First-principles data

Compound	Symmetry	System	Functional	Remark	Result
bare W(110)	-	H2O adsorbed on a full inhibitor layer of butylphosphonic acid (bound by BuPO3H2 → PC4H10O3* + ½ H2; 5.4 per nm²), 1.48 nm² cell, gas at 10 Pa	transition-state theory on rev-vdW-DF2//r2SCAN+rVV10	r2SCAN+rVV10 missed its lab check on layers' densities and losses	log10 of the equilibrium fractional coverage of the molecular (non-dissociated) precursor state at 250 °C, ignoring its reactions -12.1
periodic bulk crystal of NiCl₂	R-3m	etch reaction NiCl2(s) + 2 CH3CN(g) → NiCl2(CH3CN)2(g)	HSE06-D3(BJ)//r2SCAN+rVV10	only r2SCAN+rVV10 has a lab check's verdict; another spin state is close in energy	overall reaction energy per removed atom 0.92 eV
amorphous phase of In-Ga-Zn-O with 1:2:1 cation stoichiometry	-	O atom (bonded to 2 In and 1 Ga; 3.99 Å from the defect) at an O vacancy (charge +2; the missing O was bonded to 1 In and 2 Ga; nearest metals Ga at 2.0 Å, In at 2.4 Å, Ga at 2.6 Å, Zn at 2.6 Å and In at 3.2 Å)	LAK on r2SCAN geometries	such values missed their lab check; a learned potential made the glass; includes a lasting rearrangement of the glass	¹⁷O quadrupolar coupling constant C_Q 5.18 MHz
gas-phase ligand exchange SiH(N(CH3)2)3 + Al(CH3)3 → Si(CH3)(N(CH3)2)3 + AlH(CH3)2	-	-	r2SCAN-D4 on a saddle from the learned potential OrbMol-v2	not checked against measurements; DFT didn't confirm this saddle	relative electronic energy ΔE of the singlet TS (separated reactants as zero) 39.4 kJ/mol
reaction Mo(C6H6)(CO)3* → Mo(cyclo[CCHCHCHCHCH])(CO)3* + H* on Mo(110) precovered with 11.4 O per nm²	-	slab area 1.75 × 10⁻¹⁴ cm² per cell	rev-vdW-DF2	this method puts whole depositions too far uphill; the layer rearranges into a higher form than its reference, and a lower one may exist; the layer has a lower arrangement that the search missed	reaction energy for separately adsorbed reactants and products 0.76 eV
ligand exchange reaction [Ru(H₂O)₆]³⁺ + C₆H₅O⁻ → [Ru(C₆H₅O)(H₂O)₅]²⁺ + H₂O in water	-	ligand, in any protonation state: phenolate	r2SCAN-D4/SMD//B3LYP-D4 with 12 explicit outer waters	the same calculation in ωB97M-V/SMD missed its lab check; the method's mean absolute error on like measurements is 1.9 log units	binding constant expressed as log10 K at 25 °C 9.3
gaseous GeHMeCl2	-	name: dichloro(methyl)germane	ωB97X-D3(BJ)	-	central atom–ligand distance d(Ge–H) 1.527 angstrom; Ge–C interatomic distance 1.927 angstrom; central atom–ligand distance d(Ge–Cl) 2.143 angstrom; ∠C–Ge–Cl 109 degrees; ∠C–Ge–H 117 degrees; Cl–Ge–Cl angle 107 degrees
indium gallium zinc oxide (ZnInGaO₄)	R3m	scandium-for-indium substitution (Sc(In)), ordered structure, neutral defect, directionally averaged	HSE06 (partly with r2SCAN force constants) + T-matrix and Boltzmann transport	the same calculation in r2SCAN missed its lab check; the real, disordered material conducts heat much less well	phonon thermal conductivity at 300 K and a defect density of 1 × 10¹⁷ cm⁻³ 25.4 W/m-K; phononic thermal conductivity at 300 K with 1 × 10¹⁸ defects per cubic centimeter 25.4 W/m-K; phonon thermal conductivity at 300 K and a defect density of 1 × 10¹⁹ cm⁻³ 25.2 W/m-K; 300 K lattice thermal conductivity at a defect density of 1E20 cm-3 24.1 W/m-K; phonon heat conductivity for 1 × 10²¹ defects per cubic centimeter at 300 K 18.6 W/m-K
diamond cubic Si	Fd-3m	Ni on Si's site, charge -2, spin 1, about C3v symmetry	HSE	-	N↑ − N↓ summed over all Ni atoms 1.09 electrons; N↑ − N↓ summed over all Si atoms 0.91 electrons
reaction Co(CO)₄(g) + 2 SiH₃N(CH₃)₂(g) → CoSi₂(s) + 2 HN(CH₃)₂(g) + 4 CO(g) + 2 H₂(g)	-	-	optB88-vdW//rev-vdW-DF2	this method missed its lab check, putting depositions too far uphill	electronic contribution to the reaction energy 1.44 eV; thermodynamic driving force as ΔG of reaction at 200 °C, each gas at 1 bar -1.56 eV; thermodynamic driving force as ΔG of reaction at 300 °C, each gas at 1 bar -2.16 eV; thermodynamic driving force as ΔG of reaction at 400 °C, each gas at 1 bar -2.75 eV
C₆H₅O₃⁻(aq)	-	singlet; ligand, in any protonation state: maltolate	ωB97M-V/SMD//B3LYP-D4 with no outer waters	-	charge of the most negative donor atom in the intrinsic atomic orbital basis -0.86 e
gaseous SiH2(PMe3)	-	name: dihydrido(trimethylphosphine)silicon	binary-encounter-Bethe (BEB) theory on Hartree-Fock orbitals with an ωB97M-V threshold	not checked against measurements	peak total electron-impact ionisation cross-section 16.8 Å²; electron ionization (EI) cross-section peak energy 64 eV
YAG (YAG)	Ia-3d	molybdenum at an interstitial site (Moᵢ)	r²SCAN	the spin is unsure; a lower state may be missing	unpaired electron number in the q = 0 state 0.0; Mo site-projected magnetic moment inside the PAW augmentation sphere, defect charge +5 0.81 Bohr magnetons; Mo site-projected magnetic moment inside the PAW augmentation sphere, defect charge +4 1.56 Bohr magnetons; Mo site-projected magnetic moment inside the PAW augmentation sphere, defect charge +3 2.36 Bohr magnetons; Mo site-projected magnetic moment inside the PAW augmentation sphere, defect charge +2 1.56 Bohr magnetons; Mo site-projected magnetic moment inside the PAW augmentation sphere, defect charge +1 0.84 Bohr magnetons
monoclinic HfO2	P21/c	Na on Hf's site, net spin 2 μB at charge +1 and 1 μB at charge 0	DD-r2SCAN	the same atoms are lower as another defect	ε(+/0) − Ev 1.07 eV; Ec − ε(+/0) 5.51 eV
bare Ru(0001)	-	band of the C-H stretch of CH3 bonded to Ru and Si (the highest in wavenumber of 3 such; 2 modes per cell) at the reacting site before the step Cl* + SiMe3* → SiMe3Cl (earlier: SiMe3Cl dissociates at its bond to Cl), 1.0 nm² cell	GGA-PBEsol	not checked against measurements	IIR per cell (E ⊥ surface) 2.9 km/mol
amorphous In-Ga-Zn oxide (In:Ga:Zn = 5:1:3)	-	O atom (bonded to 1 In and 2 Ga; 2.40 Å from the defect) at interstitial H (charge -1; as a hydroxyl; nearest metals Zn at 2.3 Å, Zn at 2.6 Å, Zn at 2.6 Å, In at 2.7 Å and Ga at 3.0 Å)	r²SCAN	such values missed their lab check; a learned potential made the glass; it may ionize in a larger cell; metals trap two of the electrons, and in HSE06 such forms are almost never as stable as charge +1	¹⁷O quadrupolar coupling constant C_Q 5.20 MHz; EFG asymmetry parameter η 0.69
one Pd atom on free-standing monolayer 1H-MoS2 with a 21.8° tilt boundary of pentagons and heptagons, with Mo-Mo bonds	-	-	r2SCAN+rVV10	not checked against measurements	penetration barrier through the sheet from the landing site 2.13 eV
amorphous phase of In-Ga-Zn-O with 2:2:1 cation stoichiometry	-	O atom (bonded to 2 In and 1 Ga; 3.69 Å from the defect) at interstitial H (charge -1; as H on metal; nearest metals Ga at 1.6 Å, In at 2.5 Å, Zn at 3.3 Å, Zn at 3.3 Å and In at 3.3 Å)	r²SCAN	not checked against measurements; a learned potential made the glass; usually not the lowest form at this charge; without the cell's charged background, about 0.2 eV higher per unit of positive charge; with the core hole its sign may differ	O 1s XPS binding energy shift (initial-state approximation) referenced to the mean of all O sites in the defect-free film -0.60 eV; O 1s binding energy shift in the initial-state approximation, relative to the same atom without the defect 0.02 eV
Pca2₁ Hf₀.₅Zr₀.₅O₂ with 6.25% Ce on the cation sites	-	coherently strained (111) film, +1% biaxial, disorder represented by one Hf₁₅Zr₁₅Ce₂O₆₄ quasirandom cell, single ferroelectric domain, 1-axis long, 3-axis parallel to the fluorite-referenced polarization	r2SCAN+rVV10	not checked against measurements	stress-form piezoelectric constant (e33) -1.48 C/m2; stress-form piezoelectric constant (e31) -1.89 C/m2; stress-form piezoelectric constant (e32) -1.70 C/m2; stress-form piezoelectric constant (e15) -0.27 C/m2; stress-form piezoelectric constant (e24) 0.68 C/m2
[MoF₂(OH)₂(H₂O)₂]− in water	-	six-coordinate octahedral, total spin 3/2	B3LYP-D4/C-PCM with no outer waters	-	shortest Mo–F bond distance 2.034 angstrom; longest Mo–F bond length 2.077 angstrom; shortest molybdenum–hydroxide bond length 2.055 angstrom; max. molybdenum–hydroxide bond length r(Mo–OH) 2.084 angstrom; min. Mo–water bond length 2.241 angstrom; largest Mo–Ow bond distance 2.270 angstrom
the gas-phase ligand exchange WOF4 + AlH3 → WH(O)F3 + AlH2F	-	-	r2SCAN-D4//ωB97X-D3(BJ)	not checked against measurements	heat of reaction ΔH at 298 K -44.1 kJ/mol
thermal ALD of IrSi on Si-terminated IrSi(011) (axes b < a < c) from Ir(CH2CHCH2)(CO)3, then SiH3CH3	-	doses: 10 Pa for 2 s then 100 Pa for 10 s, with 5 s purges	a mean-field microkinetic model on RPBE//rev-vdW-DF2 (worse than guessing on published processes)	this model missed its lab check; growth from the precursor alone may be false; the model has no sink for the precursor's carbon, so any that stays limits growth; unlimited, CVD-like growth from an endless supply of gas, with solid C favoured	net areal density of Ir atoms added per cycle at 300 °C 10 atoms/nm²; net areal density of Si atoms added per cycle at 300 °C 11 atoms/nm²
freestanding AlN thin film with (110) surfaces and 7 cation layers derived from the Fm-3m rocksalt structure	-	clean surface	r2SCAN+rVV10	not checked against measurements	effective coordination number (ECN) in cation layer 1 from the surface, top and bottom averaged 3.9; effective coordination number (ECN) in cation layer 2 from the surface, top and bottom averaged 5.8; effective coordination number (ECN) in cation layer 3 from the surface, top and bottom averaged 6.0; effective coordination number (ECN) in cation layer 4 from the surface, top and bottom averaged 6.0
a-SiO₂ functionalized with OH at 4.1 groups/nm²	-	surface O atom (bonded to H and Si, and to Ti of the adsorbate; 0.4 Å below the adsorbate-free surface's top heavy atom) beside intact adsorbed TiF4, surface coverage 0.69 nm⁻²	r2SCAN+rVV10	one small patch, and a learned potential made the glass; the surface is metastable, as it has a lower form	oxygen–hydrogen bond length 0.97 angstrom; oxygen–silicon bond length 1.66 angstrom; O–Ti(ads) bond length 2.21 angstrom
gas-phase reaction [BMe2(NH2)]2 → 2 BMe2(NH2)	-	-	ωB97M(2)//PBE0-D3(BJ)	not checked against measurements	heat of dissociation at 298 K 46.1 kJ/mol
β-Si3N4(0001) with 6.0 NH2 and 6.0 NH per nm²	-	N atom (in C10H24MoN3; bonded to C and Mo; one of 2 alike) of the adsorbed product of the step N-H* + Mo(NtBu)2(NMe2)2 → N-Mo(NtBu)2(NMe2)* + HNMe2, coverage 0.67 per nm²	PBEsol ΔSCF on r2SCAN+rVV10 geometries	not checked against measurements; the product may have lower forms	core-level N 1s binding-energy shift (relative to N bonded to C and Mo in gaseous Mo(NtBu)2(NMe2)2) -0.81 eV
perovskite (SrTiO₃)_4 containing 1 substitutional Ba at Sr positions	-	(001) film at -2% biaxial strain, space group Cmm2, pseudocubic axes a ≤ b	GGA-PBEsol	not checked against measurements; for one orientation of the dopants	lattice parameter a 3.839 angstrom; b 3.839 angstrom; unit-cell edge length c 4.015 angstrom; V/Z 59.18 Å^3; mean interoctahedral B–X–B bond angle 172.4 degrees
amorphous phase of In-Ga-Zn-O with 2:1:2 cation stoichiometry	-	Ga atom (neighbours O at 1.84, 1.87 and 1.88 Å; nearest metal In at 3.03 Å; 1.68 Å from the defect) with the most spin in its sphere at an O vacancy (charge +1; the missing O was bonded to 2 Ga and 1 Zn; nearest metals Ga at 1.7 Å, Zn at 2.0 Å, Ga at 2.3 Å, Zn at 3.0 Å and In at 3.1 Å)	LAK on r2SCAN geometries	a learned potential made the glass; it may ionize in a larger cell; this form is never the stable one in HSE06	s-orbital spin population in the atom's PAW sphere 0.112 electrons; np↑ − np↓ within the atomic PAW sphere 0.096 electrons; spin-up minus spin-down d occupation in the atom's PAW sphere 0.005 electrons
Cl/Si₀.₅Ge₀.₅(100)-(2×1) (two Cl per dimer, one on each atom)	-	reaction Cl* + B2H6 → H* + B2H5Cl, 1.22 nm² of surface per supercell	r2SCAN+rVV10	not checked against measurements; one random arrangement of the alloy	ΔEr for forming the adsorbed products from the non-interacting reactants 0.18 eV; overall energy change of reaction from isolated reactants to isolated products 0.26 eV; by-product desorption energy 0.08 eV
hydroxylated (001) surface of anatase TiO₂ with 4.7 terminal OH groups per nm²	-	C atom (in C2H5S; bonded to 3 H and C) of the adsorbed product of the step OH* + EtSH → SEt* + H2O, surface coverage 0.78 nm⁻²	r2SCAN+rVV10	the real surface's full reconstruction is left out; the product may have lower forms	carbon–hydrogen bond length 1.09 angstrom; length of the C–C bond 1.52 angstrom; height h above the top non-H atom of the adsorbate-free slab 2.4 angstrom
aqueous cleavage of the Si-O bond of Si(CH3)2-O in the ring Si(CH3)2O(SiH2O)2 (a cluster model of a low-k organosilicate) by OH⁻	-	1 M etchant, 3 more waters treated explicitly, associative channel	PBE0-D3(BJ)/SMD//B3LYP-D4	this method missed its lab check	reactant-complex free energy at 25 °C, referenced to the free reactants 36.5 kJ/mol; Gibbs free energy of the first transition state (Si-O bond formation) relative to the separated reactants at 25 °C 64.7 kJ/mol; Gibbs free energy of the intermediate (adduct) relative to the separated reactants at 25 °C 49.4 kJ/mol; ΔG of TS2 vs. separated reactants (Si–O cleavage, 25 °C) 53.6 kJ/mol; Gibbs energy ΔG of the post-reactive complex relative to the reactants at infinite separation (25 °C) -20.8 kJ/mol
pair of neutral Ar atoms in vacuum	-	lowest-energy electronic state found	scalar-relativistic r2SCAN	-	energy of the HOMO with the atoms 2.8 Å apart -9.75 eV; energy of the HOMO with the atoms 3 Å apart -10.05 eV; energy of the HOMO with the atoms 3.25 Å apart -10.29 eV